When As in dilute solid solution in Hf2Ag (I4/mmm) is calculated with r2SCAN (remark: it replaces Ag), the enthalpy of solution at saturation is 1.23 eV and the relaxation volume ΔV_rel is -1.3 Å³ per solute atom.